DFT results

| Crystal | Symmetry | System | Theory | Remark | E$_{surf}$ [J m-2] |
|---|---|---|---|---|---|
| orthorhombic AlBiO$_4$ | Cmmm, no. 65 | (100) surface plane, 13.0 Å thick layer | vdW-DF3-opt2 | doubtful: it includes the strain energy of another functional's geometry | 1.5 |
| orthorhombic WRh$_3$ | Pmmn, no. 59 | (100) surface plane, 6.5 Å thick layer | SevenNet-l3i5 (machine-learned potential) | - | 2.3 |
| tetragonal Ba$_2$InO$_3$Br | P4/nmm, no. 129 | (100) surface plane, 4.2 Å thick layer | HSE06 hybrid DFT | - | 0.6 |
| HfSbTe | Immm | (100) surface, 9.6 Å film | r2SCAN meta-GGA | - | 1.1 |
| TiWNi2Si2 | P21/m | (010) surface, 5.4 Å film | r2SCAN meta-GGA | - | 2.8 |
| orthorhombic YNbIr$_2$Sb$_2$ | Pmn2$_1$, no. 31 | (100) surface plane, 8.9 Å thick layer | revTPSS | doubtful: it includes the strain energy of another functional's geometry | 1.7 |
| NbIr | P4/mmm | (101) surface, 6.9 Å film | DFT (PBEsol) | doubtful: the cells may differ in a second way, such as a distortion that only some of them made, so their differences needn't come from the stated change | 2.7 |
| tetragonal BeTl$_2$SiTe$_4$ | I-42m, no. 121 | (100) surface plane, 8.3 Å thick layer | DFT (PBEsol) | - | 0.2 |
| LaY4Al5 | P4/mmm | (101) surface, 10.6 Å film | HSE06 hybrid DFT | doubtful: it includes the strain energy of another functional's geometry | 1.3 |
| orthorhombic Ir$_2$Ni | Immm, no. 71 | (001) surface plane, 11.7 Å thick layer | LDA (VWN) | doubtful: it includes the strain energy of another functional's geometry | 4.0 |
| orthorhombic La$_2$AlSi | Amm2, no. 38 | (010) surface plane, 4.5 Å thick layer | DFT (PBEsol) | - | 1.2 |
| RbClF | I4/mmm | (001) surface, 9.2 Å film | SevenNet-l3i5 (machine-learned potential) | - | 0.2 |
| Ag2AlF5 | Immm | (010) surface, 14.0 Å film | PET-MAD-S 1.6 (machine-learned potential) | - | 0.7 |
| trigonal CoNiCu$_6$ | P3m1, no. 156 | (11-20) surface plane, 5.0 Å thick layer | DFT (PBEsol) | - | 2.1 |
| tetragonal Pt$_2$NiCu$_3$ | I4$_1$/amd, no. 141 | (001) surface plane, 5.5 Å thick layer | HSE06 hybrid DFT | doubtful: it includes the strain energy of another functional's geometry | 1.2 |
| cubic TiPdCuIn | F-43m, no. 216 | (110) surface plane, 6.7 Å thick layer | DFT-LDA | doubtful: it includes the strain energy of another functional's geometry | 1.9 |
| tetragonal Zr$_4$Ag$_3$ | I4/mmm, no. 139 | (100) surface plane, 8.4 Å thick layer | PET-MAD-S 1.6 (machine-learned potential) | - | 1.8 |
| rhombohedral Co$_3$Cu$_2$ | R-3m, no. 166 | (10-11) surface plane, 8.5 Å thick layer | optB88-vdW | doubtful: it includes the strain energy of another functional's geometry | 2.4 |
| cubic ZrRhAs | F-43m, no. 216 | (110) surface plane, 4.3 Å thick layer | r2SCAN+rVV10 | doubtful: it includes the strain energy of another functional's geometry | 1.9 |
| hexagonal MgScPt | P-62m, no. 189 | (10-10) surface plane, 12.3 Å thick layer | PET-OMat-S (machine-learned potential) | - | 1.1 |
| orthorhombic BaLaNO | Pca2$_1$, no. 29 | (010) surface plane, 8.6 Å thick layer | vdW-DF-cx | doubtful: it includes the strain energy of another functional's geometry | 0.7 |
| tetragonal BaGd$_2$PdO$_5$ | P4/mbm, no. 127 | (101) surface plane, 6.5 Å thick layer | HSE06 hybrid DFT | doubtful: it includes the strain energy of another functional's geometry | 1.2 |
| orthorhombic ordered Ga$_{0.4}$Al$_{0.6}$As$_{0.8}$Sb$_{0.2}$ | Imm2, no. 44 | (010) surface plane, 8.2 Å thick layer | r2SCAN+SOC | doubtful: it includes the strain energy of another functional's geometry | 0.7 |
| tetragonal TiIrAl$_2$ | I-4m2, no. 119 | (100) surface plane, 5.8 Å thick layer | DFT (PBEsol) | - | 2.0 |